DFT results

Crystal & System & Theory & Result \\
\hline
transition state for the gas-phase ligand-exchange reaction WO₂Cl₂ + Ga(CH₃)₃ → WO₂(CH₃)Cl + Ga(CH₃)₂Cl & singlet PES & ωB97X-D3(BJ) & breaking W–Cl bond length 2.31 Å; Mayer bond order (MBO) of the W–Cl bond being broken 1.03; breaking Ga–C bond length 2.57 Å; Mayer bond order (MBO) of the Ga–C bond being broken 0.18; forming W–C bond length 2.25 Å; MBO(W···C) for the bond being formed 0.89 \\
entrance-channel complex of the gas-phase WH(O)₂Cl + AlH₃ → WH₂(O)₂ + AlH₂Cl exchange reaction & S = 0 & ωB97X-D3(BJ) & W–Cl distance (bond broken in the reaction) 2.25 Å; W–Cl Mayer BO (bond cleaved in the reaction) 1.15; Al–H distance (bond broken in the reaction) 1.72 Å; Al–H Mayer BO (bond cleaved in the reaction) 0.49; W-H bond distance (bond that forms during the reaction) 2.03 Å; tungsten-hydrogen bond order from Mayer analysis for the bond that the reaction forms 0.42 \\
the gas-phase silylation WO2Cl2 + SiH2Cl2 → WO2(SiHCl2)Cl + HCl & - & ωB97X-D3(BJ) & length of the reacting W–Cl bond in the first reactant 2.25 Å; BO_Mayer(W–Cl) of the reacting bond in reactant 1 1.09; Hirshfeld charge of W in the first reactant 0.78 e; r(H-Si) for the reacting bond of reactant 2 1.47 Å; H-Si Mayer BO (reacting bond, reactant 2) 0.94 \\